{"compound": "anatase TiO2 (100) (bulk I41/amd, free-standing slab, 8 cation layers)", "system": "2 by 1 cell, each surface having taken up 4 NH3 for every 72 Å²", "method": "r2SCAN on r2SCAN+rVV10 geometries", "remark": "not checked against measurements; these methods wrongly put other TiO2 phases below rutile", "energy with respect to bulk rutile (P42/mnm) and gas-phase NH3 at 0 K [meV per cation]": -5.7, "bulk energy difference ΔE (parent crystal minus P42/mnm rutile) [meV per cation]": -42.5}